First-principles data

compound, space group, system, theory, result
CaZrV2O8, I-4m2, -, HSE06, calculated Eg (direct) 3.98 eV; bandgap calculated with spin–orbit coupling (SOC) 3.98 eV
cubic Ti2MoIr, "Fm-3m, no. 225", (110) surface plane, LDA, E_surf 2.87 J/m²